formula	space group	case	method	remark	result	measured
c-Zr3N4	I-43d	-	HSE06@PBE	-	computed smallest valence-to-conduction band gap at the same k-point 1.822 eV	band gap 1.6 eV (cubic Th3P4 type, direct; spectroscopy combined with theory, soft X-ray spectroscopy)
Sr2AlNbO6 (strontium aluminum niobium oxide)	Fm-3m	-	AM05	-	computed smallest valence-to-conduction band gap at the same k-point 3.084 eV	-
Sr4Sb2S	I4/mmm	-	HSE06 hybrid DFT	-	computed smallest valence-to-conduction band gap at the same k-point 1.490 eV; hole effective mass m_h* harmonically averaged over directions 0.337 m_e	-
SrBaGeAs2	P21	biaxially strained by +1.5% in the (001) plane	TPSS	-	computed smallest valence-to-conduction band gap at the same k-point 0.823 eV	-
ordered Sn0.8Ge0.2Te	R-3m	-	r2SCAN0	-	computed smallest valence-to-conduction band gap at the same k-point 0.755 eV	-
Rb2GeBr2I2	I4/mmm	-	r2SCAN meta-GGA	-	computed smallest valence-to-conduction band gap at the same k-point 1.360 eV	-
AlHfTaO6 (aluminum hafnium tantalum oxide)	P42nm	fixed AlGeTaO6 cell	GW (G0W0@r2SCAN)	-	computed smallest valence-to-conduction band gap at the same k-point 4.757 eV	-
PdNb2O6 (palladium niobium oxide)	C2/m	-	HSE06 hybrid DFT	doubtful: a missing or small moment may come from starting with too little spin, or none	computed smallest valence-to-conduction band gap at the same k-point 2.096 eV	-
KClF6	R-3m	biaxially strained by +0.8% in the (11-20) plane	DFT (PBEsol)	-	computed smallest valence-to-conduction band gap at the same k-point 3.275 eV	-
Cd2Cu4SiGeS8	Amm2	fixed Cu4Zn2SiGeS8 cell	HSE12s	-	computed smallest valence-to-conduction band gap at the same k-point 2.453 eV	-
Co8P8Te5Se3	P1	-	TASK	-	computed smallest valence-to-conduction band gap at the same k-point 0.922 eV	-
C22H18B2	P21/c	at 2 GPa	rVV10	-	computed smallest valence-to-conduction band gap at the same k-point 2.024 eV	-
MgAgAlSe3 (magnesium silver aluminum selenide)	Cm	-	HSE06 hybrid DFT	-	computed smallest valence-to-conduction band gap at the same k-point 1.935 eV; hole effective mass m_h* harmonically averaged over directions 0.888 m_e	-
SbAs5S3Se6	Cm	-	vdW-DF-cx	-	computed smallest valence-to-conduction band gap at the same k-point 0.570 eV	-
C6H11NO2	Pna21	6 GPa	HSE06+D3	-	computed smallest valence-to-conduction band gap at the same k-point 6.392 eV	-
HfSnSe4 (hafnium tin selenide)	P-3m1	biaxially strained by +1% in the (0001) plane	GW (G0W0@PBE)	-	computed smallest valence-to-conduction band gap at the same k-point 1.627 eV	-